We ran r2SCAN on the (010) surface of Ti2NiB3 (Cmcm) (no spin) and found that its surface energy is 3.02 J m-2. We ran r2SCAN+U on Ti5ReO12 (P2/c, no. 13) and found that its magnetic moment is 0.00 μB/atom. When cadmium germanium nitride (P41212, no. 92) is calculated with HSE06, the calculated band gap E_g is 2.17 eV. We ran r2SCAN on RuSi2O6 (P21, no. 4) and found that its formation energy from the elements is -2.32 eV per atom. We ran r2SCAN on Hf3V8Cr (P-4m2, no. 115) and found that its highest magnetic moment on any atom is 3.23 Bohr magnetons, its magnetic polarization J is 0.00 T, its absolute value of the spin polarization at E_F is 0.00 % and its lowest energy among non-FM spin configurations, referenced to FM is -7 meV per magnetic atom. We ran r2SCAN on a (100) slab of PaTiN3 (Pnma, no. 62) and found that its VBM depth below vacuum is 5.11 eV. When Fe9(OH)27·5H2O (P1, no. 1) is calculated with r2SCAN+U+rVV10, the modulus of rigidity (G) is 39 GPa and the Young's modulus of elasticity is 97 GPa. We ran r2SCAN on In2Ta2O5 (Cmcm, no. 63) and found that its atomic volume is 16.9 A^3/atom. We ran r2SCAN on Ta4CoN2 (Cmcm) and found that its density ρ is 14.97 g/cm³, its energy relative to competing phases is 96 meV per atom, its crystal binding energy relative to isolated atoms is 7.40 eV per atom and its N(E_F) is 0.41 per eV per atom. We ran r2SCAN on calcium hexafluorotitanate (Fm-3m, no. 225) and found that its density ρ is 2.40 g/cm³, its energy relative to competing phases is -21 meV per atom and its crystal binding energy relative to isolated atoms is 5.42 eV per atom. We ran r2SCAN on Cu2WO6 (P63/mcm, no. 193) and found that its formation energy from the elements is -1.12 eV per atom. When Co9H7 (P-31m, no. 162) is calculated with r2SCAN, the magnetic moment is 0.35 μB/atom. We ran r2SCAN on Sr2MgMn2As2O2 (I4/mmm) and found that its atomic volume is 17.7 A^3/atom. When KIrO4 (I41/amd, no. 141) is calculated with r2SCAN, the magnetic moment is 0.00 μB/atom. We ran r2SCAN on BaY2Mg2C3 (P-1, no. 2) (remark: the magnetic order is undecided) and found that its highest magnetic moment on any atom is 0.05 Bohr magnetons, its magnetic polarization J is 0.01 T and its absolute value of the spin polarization at E_F is 1 %. When a (231) slab of MnAl4N5 (I-4, no. 82) is calculated with r2SCAN, the surface energy is 2.43 J m-2. We ran r2SCAN on Cu5ScO4 (Pc, no. 7) and found that its formation energy from the elements is -1.29 eV per atom. When Al2TaO5 (P1, no. 1) is calculated with r2SCAN, the energy relative to competing phases is 69 meV per atom. We ran r2SCAN+rVV10 on Sn2Sb2O5 (P21/c) and found that its density ρ is 6.79 g/cm³, its energy relative to competing phases is 59 meV per atom and its crystal binding energy relative to isolated atoms is 4.49 eV per atom. We ran r2SCAN on FePd6Pt (Fm-3m, no. 225) and found that its bulk modulus B is 197 GPa. When MgPdBi2 (Pmn21) is calculated with r2SCAN+rVV10, the atomic volume is 25.2 A^3/atom. We ran a study of an altermagnet's splitting in HSE06 (with r2SCAN+U's k-mesh correction) on Ba2Co2O5 (Pnma, no. 62) (remark: from a coarse k-mesh) and found that its mean AM spin splitting at the HSE06 level is 0.020 eV. We ran r2SCAN on Sr2In3N2 (Cmcm, no. 63) and found that its atomic volume is 20.9 A^3/atom. When the (110) surface of NaAlTe2 (I222) is calculated with r2SCAN, the VBM depth below vacuum is 4.69 eV.